| Formula | System | Functional | Remark | Energy relative to the bulk β (C2/m) phase and free H2O at 0 K [meV per cation] |
|---|---|---|---|---|
| β-Ga₂O₃(100) slab in vacuum (6 cation layers, bulk space group C2/m) | 1 H₂O adsorbed per side per 35 Å², (2×1) surface unit cell, indices of the 12.2 × 3.0 × 5.8 Å bulk cell | r2SCAN on r2SCAN+rVV10 geometries | not checked against measurements | 68.7 |